Calculated properties

Calculations on YHg2Al2 (I4/mmm, no. 139) with DFT-r2SCAN yield a mean atomic volume of 21 Å^3/atom.
With DFT-PBEsol, we obtain for CsGeBiI6 (P-31m, no. 162) a mean atomic volume of 46 Å^3/atom.
Calculations on V3W2Al (P4/mmm) with PET-OMat-S (machine-learned potential) yield a mean atomic volume of 15 Å^3/atom.
With optB86b-vdW, we obtain for Nb5CoSi2 (P-4m2, no. 115) a mean atomic volume of 16 Å^3/atom.